{"compound": "Cs2LiRhCl6", "space_group": "P-3m1", "system": "Br atom occupying a Cl lattice site (Br(Cl)), 1 out of 18", "method": "hybrid DFT (HSE06)", "calculated largest eigenvalue gap in the neighborhood of the Fermi level [eV]": 3.506, "calculated energy of the lowest unoccupied state relative to the highest occupied state [eV]": 3.506}
{"compound": "ordered Cs0.5Rb0.5CaBi", "space_group": "P4mm", "system": "neutral vacant Ca site (Va(Ca)), supercell size: 24 atoms", "method": "hybrid DFT (HSE06)", "calculated largest eigenvalue gap in the neighborhood of the Fermi level [eV]": 0.501, "calculated energy of the lowest unoccupied state relative to the highest occupied state [eV]": 0.000, "net spin magnetic moment per cell [μB]": 2, "largest atomic spin magnetic moment [μB]": 0.290}